Calculations on K2Y4Cu4Se9 (001) in C2/m (outermost layer Se, subsurface Y, Se and Cu, from the bulk band edges) with HSE06 hybrid DFT yield an ionization potential of 5.0 eV. Calculations on Cs2PdI2Br4 (101) in I4/mmm (outermost layer half a layer of I, subsurface I, from the bulk band edges) with HSE06 hybrid DFT yield an ionization potential of 6.3 eV. With r2SCAN+rVV10, we obtain for Cs3BiO3 (100) in P213 (outermost layer O, subsurface Cs, BiO and Cs2O, from the bulk band edges) an ionization potential of 4.5 eV. Calculations on Mg2Cd2TeSe3 (001) in C2 (outermost layer half a layer of Te, subsurface Cd, from the bulk band edges) with r2SCAN+rVV10 yield an ionization potential of 6.7 eV. Calculations on CaMn(CO3)2 (0001) in R-3 (outermost layer half a layer of Ca, subsurface CO3, from the bulk band edges) with HSE06 hybrid DFT yield an ionization potential of 5.8 eV. Calculations on the (100) surface of CdAl4O7 in C2/c (ending in half a plane of CdO over AlO2, from the bulk band edges) with r2SCAN meta-GGA yield an ionization potential of 6.9 eV. Calculations on the (100) surface of příbramite (copper antimony diselenide) (outermost layer 2 Se, subsurface Sb, from the bulk band edges) with r2SCAN+rVV10 yield an ionization potential of 5.1 eV. Experimentally, CuSbSe2 (Pnma) has an ionisation energy of 4.88 eV (hydrazine solution-processed film). With HSE06 hybrid DFT, we obtain for ZnInVF6 (001) in C2 (outermost layer half a layer of In, subsurface 3 F, from the bulk band edges) an ionization potential of 6.5 eV. Calculations on BaCuScS3 (130) in Cmcm (outermost layer Cu, subsurface Ba, from the bulk band edges) with HSE06 hybrid DFT yield an ionization potential of 4.4 eV. Calculations on Te2SO7 (010) in Pmn21 (outermost layer half a layer of O, subsurface S, 2 O, half a layer of O and 2 Te, from the bulk band edges) with HSE06 hybrid DFT yield an ionization potential of 9.2 eV. With r2SCAN+rVV10, we obtain for CsOH·3H2O (10-1) in P21/c (outermost layer H, subsurface CsH, from the bulk band edges) an ionization potential of 6.0 eV. Calculations on BaLaCuS3 (100) in Pnma (outermost layer half a layer of Cu, subsurface S, Ba, S, S, La, La, S, S, Ba, S and 2 Cu, from the bulk band edges) with HSE06 hybrid DFT yield an ionization potential of 4.8 eV.